Compound & System & Method & Remark & EB(O 1s) (adsorbate-free surface E_vac = 0, calibrated to one experimental line) [eV] & O 1s BE shift from the substrate signal [eV] \\
\hline
α-cristobalite SiO2(101) surface with 4.9 single silanol groups per nm² & O atom (in C2H8AlHfO3; bonded to Al and Hf; accepting an H bond from O) of the adsorbed product of the step Hf-O-H* + AlMe3 → Hf-O-AlMe2* + CH4 (earlier: HfCl4 binds at O-H and loses Cl as HCl, then H2O replaces the grafted group's Cl with OH, releasing HCl (three times)), coverage 0.61 per nm² & HSE06 ΔSCF on r2SCAN+rVV10 geometries & its lab check passed, but had no case like this; the product may have lower forms & 535.99 & -1.96 \\